Calculated properties

[LAK on r2SCAN geometries] glassy InGaZnO4, O atom (bonded to 1 In, 1 Ga and 1 Zn; 3.08 Å from the defect) at an O vacancy holding two H (charge 0; as two H on metals; the missing O was bonded to 2 In, 1 Ga and 1 Zn; nearest metals Ga at 2.1 Å, In at 2.2 Å, Zn at 2.3 Å, In at 2.5 Å and Zn at 3.2 Å) (remark: such values missed their lab check; a learned potential made the glass): oxygen-17 quadrupolar coupling C_Q = 5.58 MHz